Q: What does HSE06 hybrid DFT give for Mg on Ga's site next to Zn on Ga's site in wurtzite GaN (space group P63mc) (charge 0, spin 1, about Cs symmetry, nucleus: Ga with 4 N at 1.91 to 1.96 Å, 3.88 Å from the atom with the most spin, mean of 2 alike) (remark: probably depends on the cell's size; the isotropic part lacks core polarization)?
A: The ⁶⁹Ga principal hyperfine coupling constant (smallest in magnitude) is -19.7 MHz, the ⁶⁹Ga A-tensor eigenvalue of intermediate magnitude is -22.7 MHz and the ⁶⁹Ga principal hyperfine coupling constant (largest in magnitude) is -23.1 MHz.

Task: estimate the HSE06 hybrid DFT result for a S–Ga defect pair (S_As–Ga_As) in cubic AsGa (charge 0, spin 1/2, about C1 symmetry, nucleus: Ga with 3 As at 2.44 to 2.48 Å and 1 Ga at 2.52 Å, 2.52 Å from the atom with the most spin) (remark: sensitive to the k-mesh; the isotropic part lacks core polarization).
Answer: ⁶⁹Ga principal hyperfine coupling constant (smallest in magnitude) 393 MHz, ⁶⁹Ga A-tensor eigenvalue of intermediate magnitude 396 MHz and ⁶⁹Ga principal hyperfine coupling constant (largest in magnitude) 588 MHz

Task: estimate the HSE06 hybrid DFT result for Ti on Ga's site next to a vacancy of Ga in β-Ga2O3 (space group C2/m) (charge +1, spin 1/2, on the Ga site with 4 O at a mean 1.84 Å and the Ga site with 4 O at a mean 1.84 Å, about C2 symmetry, nucleus: Ga with 6 O at 1.91 to 2.09 Å, 4.48 Å from the atom with the most spin, mean of 2 alike) (remark: the ground state is unsure; may be spin-contaminated; the isotropic part lacks core polarization).
Answer: ⁶⁹Ga principal hyperfine coupling constant (smallest in magnitude) 32.7 MHz, ⁶⁹Ga A-tensor eigenvalue of intermediate magnitude 33.2 MHz and ⁶⁹Ga principal hyperfine coupling constant (largest in magnitude) 33.3 MHz

Q: What does HSE06 hybrid DFT give for a Zn–O defect pair (Zn_Ga–O_P) in cubic GaP (charge -1, spin 1/2, about Cs symmetry, nucleus: Ga with 3 P at 2.38 to 2.39 Å, with the most spin) (remark: this charge is never the stable one; the isotropic part lacks core polarization)?
A: The ⁶⁹Ga principal hyperfine coupling constant (smallest in magnitude) is 2140 MHz, the ⁶⁹Ga A-tensor eigenvalue of intermediate magnitude is 2140 MHz and the ⁶⁹Ga principal hyperfine coupling constant (largest in magnitude) is 2361 MHz.